{"compound": "CaInO2Br", "space_group": "C2/m, #12", "method": "DFT-PBEsol", "lowest zone-center optical phonon frequency (negative if imaginary) [cm^-1]": 54.79, "⟨ε∞⟩": 3.951, "mean long-wavelength refractive index": 1.988}
{"compound": "ordered Ta0.2Nb0.8N", "space_group": "Amm2, #38", "method": "DFT-PBEsol", "lowest zone-center optical phonon frequency (negative if imaginary) [cm^-1]": 176.0}